- cubic Fe3 N1 Pd1 [Pm-3m]: RPBE elastic tensor component C44 92.60 GPa, largest local spin magnetic moment μ_spin 2.752 μB, Poisson's ratio (Voigt–Reuss–Hill average) 0.295, isotropic aggregate VP 6.255 km/s, transverse acoustic velocity vT in polycrystalline form 3.373 km/s, θD^el 489.6 K
- monoclinic Ge2 Hf1 N8 Si3 [Cm], uniaxially strained by +2.4% along [001]: DFT (PBEsol) (remark: doubtful) mh* (harmonic average over directions) 0.816 m0
- monoclinic O4 Si1 Sn1 [P21], [100], [010] shear strain component = +1.8%: DFT (PBEsol) energy difference ΔE with respect to the unstrained lattice 0.289 meV per atom, τ 0.342 GPa
- tetragonal Ag1 La1 O1 S1 [I-4m2], with the lattice vectors of ErAgOS: HSE06 hybrid DFT calculated VBM–CBM gap 1.09 eV
- hexagonal La1 Se2 Te2 V1 [P-6m2]: PET-OMat-S (machine-learned potential) (remark: doubtful: it includes the strain energy of another functional's geometry) formation energy per atom -0.72 eV atom⁻¹
- monoclinic Ge4 S1 Se3 [Pm], under biaxial strain of +1.2% in the (001) plane: rev-vdW-DF2 mh* (harmonic average over directions) 0.538 m0, energy difference ΔE with respect to the unstrained lattice 1.728 meV per atom, average in-plane stress (tensile positive) 1.080 GPa
- orthorhombic Al1 In4 P5 [Imm2], at a pressure of 6 GPa: DFT (PBE) mean atomic volume 23.2 Å³/atom
- cubic La3 Mg1 [Pm-3m]: r2SCAN meta-GGA bulk modulus 30 GPa